Q: What does MACE-MPA-0 (machine-learned potential) give for PtPdNi2Ge4 (Pm)?
A: The compression modulus is 122 GPa.

Task: estimate the PET-OMAD-S+D3(BJ) (machine-learned potential) result for BeCd4Se2S3 (C2).
Answer: compression modulus 66 GPa

Task: estimate the MACE-MPA-0 (machine-learned potential) result for Sr2IrCdIn (Cm).
Answer: compression modulus 36 GPa

Q: What does MACE-MPA-0 (machine-learned potential) give for W4Mn3Cr5Ge2Si2 (Fmm2)?
A: The compression modulus is 168 GPa.

Q: What does HSE06 give for La3YCu4S4Te4 (P1)?
A: The compression modulus is 65 GPa.

Q: What does PBEsol give for RbCo2Se2 (I4/mmm)?
A: The compression modulus is 48 GPa.

Task: estimate the PET-OMAD-S (machine-learned potential) result for Nb2Te3 (P21/m).
Answer: compression modulus 68 GPa

Task: estimate the PBEsol result for Y2CS (P63/mmc).
Answer: compression modulus 112 GPa

Q: What does r2SCAN give for ZrMnZn2Cu2 (Imm2)?
A: The compression modulus is 124 GPa.

Task: estimate the MACE-MPA-0 (machine-learned potential) result for V4Mo4Cr (I4/mmm).
Answer: compression modulus 277 GPa

Task: estimate the BEEF-vdW result for ordered In0.5Ga0.5S (C2/m).
Answer: compression modulus 23 GPa

Q: What does r2SCAN give for La6Mn2InGaS14 (P3) (remark: not the ground state)?
A: The compression modulus is 55 GPa.

Q: What does SevenNet-0 (machine-learned potential) give for Y5ZrN6 (C2/m)?
A: The compression modulus is 157 GPa.

Q: What does PBEsol give for ScPd6Pb2 (P-62m)?
A: The compression modulus is 132 GPa.

Task: estimate the PET-OMat-S (machine-learned potential) result for Co2Al (Cmmm).
Answer: compression modulus 170 GPa

Q: What does SevenNet-l3i5 (machine-learned potential) give for Mn2Co4Au2N (I4/mmm)?
A: The compression modulus is 138 GPa.